When a neutral Ga vacancy (next to 5 Ga) in SrCuGa6 (space group P4/mmm) (32-atom cell, from the pure elements) is calculated with vdW-DF3-opt2 (remark: doubtful: it includes the strain energy of another functional's geometry), the formation energy E_f is 0.82 eV.
We ran SCAN+rVV10 on Co11Pb3Si2 (space group P4/mmm) and found that its total magnetic moment per atom is 0.87 μ_B/atom.
We ran rVV10 on a Re dopant on a Hf site (10-fold site) in Hf3Te2 (space group No. 139) (on 1 of 15 sublattice sites) and found that its density of states within about 0.4 eV of the Fermi energy is 0.487 states/eV per atom.
When neutral interstitial H in RbH4VO2F4 (space group No. 15) (24 atoms/cell) is calculated with r2SCAN+D3(BJ), the total spin magnetic moment of the cell is 5 Bohr magnetons and the max. atomic spin moment ms is 2.153 Bohr magnetons.
We ran HSE on the (101) surface of Ca5Pd4Ag (space group P4/mmm) (3.4 Å film) and found that its work function φ is 3.05 eV.
When Co substituting for Ni (site 2 of 2) in Ni6ZnSn (space group P-6m2) (1 in 18) is calculated with r²SCAN, the density of states within about 0.4 eV of the Fermi energy is 0.824 states/eV per atom, the spin polarisation in the vicinity of the Fermi level is -43.81 % and the max. atomic spin moment ms is 1.826 Bohr magnetons.
We ran r2SCAN+D3(BJ) on InGeTe3 (space group No. 162) and found that its lattice parameter a is 7.144 Å, its c lattice constant is 7.227 Å, its D_calc is 5.928 g/cc, its avg. NN distance rNN is 2.628 Å and its avg. distance from In to its 6 NNs is 3.012 Å.
We ran TM on BeZnTe2 (space group No. 122) (remark: doubtful: it includes the strain energy of another functional's geometry) and found that its formation energy is -0.33 eV atom⁻¹.